Calculated properties

Within hybrid DFT (HSE06), BaCa2MgSi2O8 (P-3) is found to have a calculated band gap of 6.9 eV.
InAsSe (Pbam) (temperature: 300) was studied in r2SCAN+rVV10, where its c-axis phonon thermal conductivity κ<sub>ph</sub> at room temperature (Boltzmann transport equation, r²SCAN meta-GGA) equals 10.81 W m-1 K-1 and its increase in lattice thermal conductivity on isotopic purification at room temperature (dispersion-corrected r2SCAN) equals 1.4 %.
ordered HfSe<sub>1.5</sub>S<sub>1.5</sub> (Pm, no. 6) was studied in HSE06, on the structure from r2SCAN+rVV10, where its ε<sub>∞</sub> (HSE06) equals 7.18.
Bi<sub>2</sub>O<sub>2</sub>Te(112) (I4/mmm, no. 139) was studied in DFT (r2SCAN), where its ionization potential (IP) equals 4.7 eV.
Within hybrid DFT (HSE06), K<sub>2</sub>Sn<sub>2</sub>S<sub>3</sub> (I2<sub>1</sub>3, no. 199) is found to have a calculated E<sub>g</sub>^dir of 1.61 eV.
Pb<sub>3</sub>Sb<sub>8</sub> (R-3m, no. 166) was studied in r2SCAN+rVV10, where its principal plasma energy ratio ħω_p,mid/ħω_p,max equals 1, its total solar absorptance of a smooth, flat surface equals 25 %, its T<sub>vis</sub> (daylight, 10 nm thick film) equals 10 %, its plasmonic quality factor −ε<sub>1</sub>/ε<sub>2</sub> at 633 nm equals 0.70, its spectral reflectance at 633 nm equals 79 % and its reflectance contrast between polarisations at 633 nm equals 3 points.
Ni<sub>2</sub>Bi<sub>3</sub>(0001) (R-3c, no. 167) (spin polarization neglected) was studied in r2SCAN+rVV10, where its surface formation energy equals 0.4 J/m^2.
ordered Mg<sub>0.75</sub>Hg<sub>0.25</sub>Te (I-42m, no. 121) (temperature: 300) was studied in Boltzmann equation in r2SCAN+rVV10, where its r2SCAN BTE lattice thermal conductivity at room temperature, averaged over x, y and z equals 1.90 W m-1 K-1, its vdW-corrected r2SCAN phonon thermal conductivity κ<sub>ph</sub> in the direction of poorest heat conduction at room temperature equals 1.78 W m-1 K-1, its ratio of largest to smallest principal lattice thermal conductivity at room temperature from the phonon Boltzmann equation at the r²SCAN level equals 1.10, its mean relative phonon linewidth at room temperature (BTE, r2SCAN) equals 1.91 % and its off-diagonal fraction κ<sub>OD</sub>/κ<sub>L</sub> at room temperature (BTE, r2SCAN) equals 4.12 %.
YPdGa2 (Cmcm) was studied in DFT (r2SCAN), where its ΔH<sub>f</sub> equals -0.9 eV per atom.
Within Meep, on r2SCAN+rVV10, zinc blende GaBi (F-43m, no. 216) (gap: HSE06, wavelength: 322, period: 100, width: 30, height: 150) is found to have an extinction ratio of the wire-grid polarizer at 322 nm of 37.8 dB and an optical transmittance of the wire grid at a wavelength of 322 nm of 63 %.
As measured, As2Se3 (amorphous) has a density of 4.62 g/cm³ (290 K). As measured, As2Se3 (phase not stated) has a smallest direct gap of 2.2 eV (single crystal, optical absorption and photoconduction). As<sub>2</sub>Se<sub>3</sub> (Pnma, no. 62) was studied in HSE06+D3, where its calculated E<sub>g</sub>^dir equals 1.28 eV, its volumetric mass density equals 5.62 g/cm3 and its energy above the convex hull of competing phases equals 23 meV per atom.
BiScS<sub>3</sub> (R3c, no. 161) was studied in Boltzmann equation in r2SCAN+rVV10, where its off-diagonal fraction κ<sub>OD</sub>/κ<sub>L</sub> at room temperature (BTE, r2SCAN) equals 13.85 %, its ratio of largest to smallest principal lattice thermal conductivity at room temperature from the phonon Boltzmann equation at the r²SCAN level equals 1.25, its lattice thermal conductivity along the least conductive direction at room temperature (BTE, r2SCAN) equals 2.40 W m-1 K-1, its mean relative phonon linewidth at room temperature (BTE, r2SCAN) equals 3.41 % and its r2SCAN BTE lattice thermal conductivity at room temperature, averaged over x, y and z equals 2.60 W m-1 K-1.
ZnFe<sub>2</sub>Cl<sub>8</sub> (C2/m, no. 12) was studied in r2SCAN+U+rVV10, where its maximum on-site magnetic moment equals 4.04 μ_B, its saturation magnetic polarisation J<sub>s</sub> equals 0.00 T and its E(lowest non-FM order) − E(FM) equals -8 meV per magnetic atom.
La<sub>2</sub>RhZn<sub>16</sub> (R3m, no. 160) was studied in DFT (r2SCAN), where its bulk elastic modulus equals 90 GPa.
Within DFT (r2SCAN), Pb<sub>3</sub>O<sub>4</sub>(120) (Pbam, no. 55) is found to have a surface formation energy of 0.4 J/m^2.
As4Te3S3 (P21/m) was studied in r2SCAN+rVV10, where its volumetric mass density equals 4.95 g/cm3, its energy above the convex hull of competing phases equals 81 meV per atom, its atomisation energy per atom equals 2.92 eV per atom and its DOS at the Fermi level equals 0.02 per eV per atom.
Experiment gives Al2Te3 (phase not stated) a density of 4.5 g/cm³ (300 K). Experiment gives Al2Te3 (wurtzite, P63mc) an optical gap of 2.2 eV (300 K). Al<sub>2</sub>Te<sub>3</sub> (Cc, no. 9) was studied in hybrid DFT (HSE06), where its calculated E<sub>g</sub>^dir equals 2.30 eV, its volumetric mass density equals 4.45 g/cm3 and its energy above the convex hull of competing phases equals 22 meV per atom.
Within hybrid DFT (HSE06), Zn<sub>2</sub>BeO<sub>3</sub> (Cmc2<sub>1</sub>, no. 36) is found to have a calculated E<sub>g</sub>^dir of 3.94 eV, a volumetric mass density of 5.26 g/cm3 and an energy above the convex hull of competing phases of 28 meV per atom.
Within G0W0 with spin-orbit coupling, ordered Ge<sub>0.4375</sub>Si<sub>0.5625</sub> (P1, no. 1) is found to have a calculated band gap of 1.2 eV.
Nb<sub>3</sub>C<sub>2</sub> (Fddd, no. 70) was studied in r2SCAN+rVV10, where its current spin polarization (I<sub>maj</sub> − I<sub>min</sub>)/(I<sub>maj</sub> + I<sub>min</sub>) equals 0.00 %, its rms Fermi velocity equals 2.57 10⁵ m/s, its smallest unscreened plasma frequency for any polarisation direction equals 2.20 eV, its ρλ product equals 18.5 10⁻¹⁶ Ω m², its ρλ figure of merit along the optimum axis equals 13.6 10⁻¹⁶ Ω m² and its resistivity times electron mean free path along the axis where the product is largest equals 26.8 10⁻¹⁶ Ω m².
Within an optimally tuned hybrid (PBE-based), NaCdCl<sub>3</sub> (Pnma, no. 62) is found to have an optimally tuned α<sub>SR</sub> of 48.3 % and a second central moment of the Wannier function used in the tuning procedure of 1.37 Å².
Ba<sub>4</sub>Ta<sub>2</sub>O<sub>9</sub> (P-3c1, no. 165) was studied in DFT (r2SCAN), where its volumetric mass density equals 6.75 g/cm3, its energy above the convex hull of competing phases equals 84 meV per atom and its atomisation energy per atom equals 6.43 eV per atom.
Within PET-OMAD, anharmonic (SCPH), static frequency at 300 K, on a structure that the potential relaxed and DFT didn't, Ba<sub>2</sub>TiSi<sub>2</sub>O<sub>8</sub> (P4bm, no. 100) (temperature: 300) is found to have a static SCPH frequency of the lowest zone-center optical mode at room temperature using an MLIP of 35 cm^-1.
Within a photodiode's simulation (drift-diffusion, with HSE06's gap and carriers and r2SCAN+rVV10's spectrum), InSb<sub>3</sub>Te<sub>6</sub> (P2<sub>1</sub>/m, no. 11) is found to have a photodiode f<sub>3dB</sub> of 5.15 GHz, an efficiency-bandwidth product of 5.14 GHz, a J<sub>sat</sub> of 651.5 A/cm² and a quantum efficiency at a wavelength of 980 nm of 100 %.
Ge<sub>2</sub>SiSe<sub>6</sub> (C2/c, no. 15) was studied in strained cells' stresses (r2SCAN+rVV10), where its longitudinal elastic stiffness given to AMSET equals 43 GPa.
Within MPB, on r2SCAN with the gap of HSE06, BaLaInO4 (Pca21) is found to have a smallest distance between the centers of two waveguides for 450 nm light of 781 nm.
Within r2SCAN, with independent particles, Fe<sub>4</sub>Co<sub>5</sub> (I4/mmm, no. 139) is found to have an Im(ñ) of the film at 193 nm of 1.45, a film refractive index at 193 nm of 1.07 and a thickness for OD 3 at 193 nm of 77 nm.
Within DFT (r2SCAN), YNiIn<sub>2</sub> (Cmcm, no. 63) is found to have a volumetric mass density of 7.60 g/cm3, an energy above the convex hull of competing phases of -24 meV per atom, an atomisation energy per atom of 3.92 eV per atom and a DOS at the Fermi level of 0.41 per eV per atom.
Cu<sub>2</sub>CdSnSeS<sub>3</sub> (Cm, no. 8) was studied in hybrid DFT (HSE06), where its calculated band gap equals 1.0 eV.
Within DFT (r2SCAN), LiMgGe (C2/c) (no spin) is found to have a volumetric mass density of 3.31 g/cm3, an atomisation energy per atom of 2.73 eV per atom and a DOS at the Fermi level of 0.142 per eV per atom.
ordered Hf<sub>0.5</sub>Zr<sub>0.5</sub>C (P4/mmm, no. 123) was studied in r2SCAN+rVV10, where its shear modulus G equals 186 GPa and its Young's modulus E equals 445 GPa.
Within DFT (r2SCAN), HfTa<sub>3</sub>Si<sub>2</sub>(101) (Fmm2, no. 42) is found to have a surface formation energy of 2.6 J/m^2.